Calculated properties

Calculations on TiNb4In [#8] with r²SCAN yield a theoretical density of 8.03 g/cc, an energy above the lowest-energy combination of other phases of 93 meV atom⁻¹, a cohesive energy Ec of 5.47 eV/atom and an electronic density of states at the Fermi level N(EF) of 0.84 per eV per atom.
Calculations on ZnAlON [#31] with a fit to the RPA's screening (on r²SCAN's bands) yield a range-separation parameter of 1.41 Å⁻¹.
Calculations on the (201) surface of Nd4PTe3 [Cmmm] with r²SCAN yield a r2SCAN E_ads(NH3, molecular) of -0.90 eV.
Calculations on Cs2Sr2(CO3)3 [#199] with r²SCAN+rVV10 yield a shear modulus μ of 21 GPa and a modulus of elasticity of 54 GPa.
Calculations on Ca2MnPd7P3 [#119] with r²SCAN (remark: the magnetic order is undecided) yield a max. atomic moment of 4.33 Bohr magnetons, a volume magnetization μ0M of 0.00 T, an unsigned degree of spin polarisation at EF of 0.00 % and an energy gain of the FM state over the most stable alternative spin configuration of -3 meV per magnetic atom.
Calculations on the (100) surface of Sc2O2(SeO3) [#14] with r²SCAN yield an ionization potential of 6.8 eV.
With r²SCAN, we obtain for a (100)-oriented MnGaGe surface [#129] a surface energy σ of 1.0 J/m^2.
With r²SCAN, we obtain for CaV3O6 [#137] a lowest plasma frequency ωp along any direction of 0.66 eV, a maximum plasma frequency over all directions of 1.59 eV, a plasma frequency along the a axis of 1.59 eV, a plasma frequency ωp along b of 1.59 eV, an ωp (E ∥ c) of 0.66 eV and an RMS Fermi velocity vF,rms of 1.47 10⁵ m/s.
Calculations on In2TeSe [#164] with G₀W₀@r²SCAN (with r²SCAN's spin-orbit coupling added) yield a smallest direct bandgap in single-shot GW (G₀W₀) with spin–orbit effects of 1.08 eV and a theoretical energy difference between the lowest direct and fundamental quasiparticle gaps (G₀W₀ including spin–orbit coupling) of 0.00 eV.
With HSE06, we obtain for SrTiGeO5 [P21/c] a theoretical bandgap of 4.5 eV.
With r²SCAN+rVV10, we obtain for SiSeS [#14] a theoretical smallest valence-to-conduction band separation at the same k-point of 3.09 eV.
With r²SCAN, we obtain for ErNiP [#194] a volume of 16 Å³/atom.